Simulation summary

[PBE] SnGe₇ (space group Pmm2, orthorhombic), (001)-plane biaxial strain: -1.6%: strain-induced change in total energy = 5.803 meV per atom, mean in-plane stress σ_∥ (positive = tensile) = -2.164 GPa
[PW91] L10 TiGa (space group P4/mmm): E_f = -0.5 eV/atom